{"compound": "ZnInGaO4", "space_group": "R3m", "system": "Sc on Zn's site, ordered model, charge +1, no free-carrier scattering, 1e20 defects/cm³", "method": "PBEsol (partly with r2SCAN force constants) + T-matrix and Boltzmann transport", "remark": "the same calculation in r2SCAN missed its lab check on dopants that give free carriers; the defect's scattering is probably a little low; the real, disordered material conducts heat much less well", "lattice thermal conductivity at 300 K (perpendicular to c) [W/(m K)]": 24.2, "lattice thermal conductivity at 300 K (along c) [W/(m K)]": 18.1}
{"compound": "4H-SiC", "space_group": "P6₃mc, hexagonal", "system": "Se-for-C substitution, 4H, C(h) site, neutral defect, directionally averaged", "method": "PBEsol (partly with r2SCAN force constants) + T-matrix and Boltzmann transport", "remark": "the same calculation in r2SCAN missed its lab check; rough, as it's largely extrapolated to long waves; from a small supercell, whose images affect the defect strongly", "lattice thermal conductivity at 300 K (1e21 defects/cm³) [W/(m K)]": 58.5}
{"compound": "wurtzite AlN", "space_group": "P63mc", "system": "B on N's site, charge +4, B relaxed off the site, like an interstitial beside a vacancy, no free-carrier scattering, 1e20 defects/cm³, averaged over directions", "method": "r2SCAN + T-matrix and Boltzmann transport", "remark": "this method missed its lab check on dopants that give free carriers", "lattice thermal conductivity at 300 K (with only the defect's mass change) [W/(m K)]": 342}
{"compound": "c-In₂O₃", "system": "vanadium-for-In substitution, In(C2) site, q = +2, without phonon-carrier scattering, n_def = 1e20 cm⁻³", "method": "r2SCAN + T-matrix and Boltzmann transport", "remark": "this method missed its lab check on dopants that give free carriers", "lattice thermal conductivity at 300 K (with only the defect's mass change) [W/(m K)]": 13.1}
{"compound": "α-Al2O3", "space_group": "R-3c", "system": "interstitial Na, charge +1, no free-carrier scattering, 1e20 defects/cm³, averaged over directions", "method": "HSE06 (partly with r2SCAN force constants) + T-matrix and Boltzmann transport", "remark": "the same calculation in r2SCAN missed its lab check on dopants that give free carriers; the defect's scattering is probably a little low", "lattice thermal conductivity at 300 K (with only the defect's force-constant change, as if it had no mass) [W/(m K)]": 32.5}
{"compound": "GaAs", "system": "O in an interstitial position, defect charge -2, concentration 1e20 cm⁻³, carrier-phonon scattering not included", "method": "HSE06 (partly with r2SCAN force constants) + T-matrix and Boltzmann transport", "remark": "the same calculation in r2SCAN missed its lab check on dopants that give free carriers; the defect's scattering is probably a little low", "lattice thermal conductivity at 300 K (free paths limited by boundaries to 20 nm) [W/(m K)]": 5.06, "lattice thermal conductivity at 300 K (free paths limited by boundaries to 100 nm) [W/(m K)]": 9.29, "lattice thermal conductivity at 300 K (free paths limited by boundaries to 1000 nm) [W/(m K)]": 16.0}
{"compound": "zinc-blende AlAs", "space_group": "F-43m", "system": "Cl on As's site, charge +2, no free-carrier scattering, 1e20 defects/cm³", "method": "PBEsol (partly with r2SCAN force constants) + T-matrix and Boltzmann transport", "remark": "the same calculation in r2SCAN missed its lab check on dopants that give free carriers; the defect's scattering is probably a little low; rough, as an atom is too loosely held to be harmonic", "lattice thermal conductivity at 300 K (with only the defect's force-constant change) [W/(m K)]": 20.7}
{"compound": "MgO", "system": "Cl-for-O substitution, charge state +1, free-carrier scattering neglected", "method": "r2SCAN + T-matrix and Boltzmann transport", "remark": "this method missed its lab check on dopants that give free carriers; the defect's scattering is probably a little low", "lattice thermal conductivity at 300 K (1e17 defects/cm³) [W/(m K)]": 53.8, "lattice thermal conductivity at 300 K (1e18 defects/cm³) [W/(m K)]": 53.6, "lattice thermal conductivity at 300 K (1e19 defects/cm³) [W/(m K)]": 52.2, "lattice thermal conductivity at 300 K (1e20 defects/cm³) [W/(m K)]": 43.4, "lattice thermal conductivity at 300 K (1e21 defects/cm³) [W/(m K)]": 25.7}
{"compound": "zinc-blende GeSi", "system": "Pd-for-Ge substitution, ordered model, charge q = 0, n_def = 1×10²⁰ cm⁻³", "method": "r2SCAN + T-matrix and Boltzmann transport", "remark": "this method missed its lab check; rough, as its electronic state depends on the k-points; the real, disordered material conducts heat much less well; rough, as an atom is too loosely held to be harmonic", "lattice thermal conductivity at 300 K (free paths limited by boundaries to 20 nm) [W/(m K)]": 7.06, "lattice thermal conductivity at 300 K (free paths limited by boundaries to 100 nm) [W/(m K)]": 12.8, "lattice thermal conductivity at 300 K (free paths limited by boundaries to 1000 nm) [W/(m K)]": 17.5}
{"compound": "C", "space_group": "Fd-3m", "system": "Li on C's site, charge +1, 2 unpaired electrons, Li relaxed off the site, no free-carrier scattering", "method": "PBEsol (partly with r2SCAN force constants) + T-matrix and Boltzmann transport", "remark": "the same calculation in r2SCAN missed its lab check on dopants that give free carriers; leaves out scattering by the defect's spin or reorientation; from a small supercell, whose images affect the defect strongly; rough, as a distortion around the defect is nearly unstable", "lattice thermal conductivity at 300 K (1e17 defects/cm³) [W/(m K)]": 2300, "lattice thermal conductivity at 300 K (1e18 defects/cm³) [W/(m K)]": 2170, "lattice thermal conductivity at 300 K (1e19 defects/cm³) [W/(m K)]": 1520, "lattice thermal conductivity at 300 K (1e20 defects/cm³) [W/(m K)]": 615, "lattice thermal conductivity at 300 K (1e21 defects/cm³) [W/(m K)]": 208}
{"compound": "beta-Ga2O3", "space_group": "C2/m", "system": "La on Ga's site, octahedral Ga site, neutral, 1e20 defects/cm³, averaged over directions", "method": "HSE06 (partly with r2SCAN force constants) + T-matrix and Boltzmann transport", "remark": "the same calculation in r2SCAN missed its lab check", "lattice thermal conductivity at 300 K (free paths limited by boundaries to 20 nm) [W/(m K)]": 4.76, "lattice thermal conductivity at 300 K (free paths limited by boundaries to 100 nm) [W/(m K)]": 6.89, "lattice thermal conductivity at 300 K (free paths limited by boundaries to 1000 nm) [W/(m K)]": 9.54}
{"compound": "GaN", "system": "Mg in an interstitial position, charge state +2, free-carrier scattering neglected, directionally averaged", "method": "PBEsol (partly with r2SCAN force constants) + T-matrix and Boltzmann transport", "remark": "the same calculation in r2SCAN missed its lab check on dopants that give free carriers; the defect's scattering is probably a little low", "lattice thermal conductivity at 300 K (1e17 defects/cm³) [W/(m K)]": 224, "lattice thermal conductivity at 300 K (1e18 defects/cm³) [W/(m K)]": 220, "lattice thermal conductivity at 300 K (1e19 defects/cm³) [W/(m K)]": 190, "lattice thermal conductivity at 300 K (1e20 defects/cm³) [W/(m K)]": 115, "lattice thermal conductivity at 300 K (1e21 defects/cm³) [W/(m K)]": 53.2}
{"compound": "InP", "system": "Cd-for-In substitution, charge state -1, free-carrier scattering neglected", "method": "HSE06 (partly with r2SCAN force constants) + T-matrix and Boltzmann transport", "remark": "the same calculation in r2SCAN missed its lab check on dopants that give free carriers; the defect's scattering is probably a little low", "lattice thermal conductivity at 300 K (1e17 defects/cm³) [W/(m K)]": 71.7, "lattice thermal conductivity at 300 K (1e18 defects/cm³) [W/(m K)]": 71.3, "lattice thermal conductivity at 300 K (1e19 defects/cm³) [W/(m K)]": 67.7, "lattice thermal conductivity at 300 K (1e20 defects/cm³) [W/(m K)]": 50.1, "lattice thermal conductivity at 300 K (1e21 defects/cm³) [W/(m K)]": 25.9}
{"compound": "rutile SnO₂", "system": "Er-for-Sn substitution, defects of charge -1 at 1×10²⁰ cm⁻³, no scattering by free electrons or holes, mean over crystal directions", "method": "r2SCAN + T-matrix and Boltzmann transport", "remark": "this method missed its lab check on dopants that give free carriers", "lattice thermal conductivity at 300 K (with only the defect's mass change) [W/(m K)]": 43.9}